DFT results

formula & symmetry & case & method & result \\
\hline
Ti$_{3}$Se$_{4}$(010) surface & C2/m & 6.9 Å thick film & PBEsol & density of states within about 0.2 eV of the Fermi energy 0.804 states/eV per atom \\
Pd$_{6}$La$_{2}$P(0001) surface & R-3m & 22.6 Å thick film & HISS & density of states within about 0.2 eV of the Fermi energy 0.283 states/eV per atom \\
Ga$_{2}$ZrSc$_{2}$ & - & slab model of the (101) surface, ≈12-Å-thick layer with the outermost Ga substituted by Al, indices in the ordered crystal's lattice basis & r2SCAN & density of states within about 0.2 eV of the Fermi energy 1.011 states/eV per atom \\
InAg$_{3}$Mg$_{2}$ & P-3m1 & - & r2SCAN+D3(BJ)-ATM & density of states within about 0.2 eV of the Fermi energy 0.223 states/eV per atom \\
NiPt$_{4}$Fe$_{4}$(100) surface & I4/mmm & 4.0 Å thick film & HSE06 & density of states within about 0.2 eV of the Fermi energy 0.335 states/eV per atom; maximum local spin moment 3.424 μ_B \\
SnMnS$_{4}$ & P2/m & nanosheet, 3L & LDA & density of states within about 0.2 eV of the Fermi energy 0.231 states/eV per atom; spin polarization near the Fermi level -11.56 %; maximum local spin moment 2.802 μ_B \\
In$_{3}$B$_{2}$PAs$_{4}$(100) surface & Imm2 & 5.7 Å thick film & PBEsol & density of states within about 0.2 eV of the Fermi energy 0.219 states/eV per atom \\
Ir$_{8}$V(100) surface & I4/mmm & 8.1 Å thick film & optB88-vdW & density of states within about 0.2 eV of the Fermi energy 1.063 states/eV per atom \\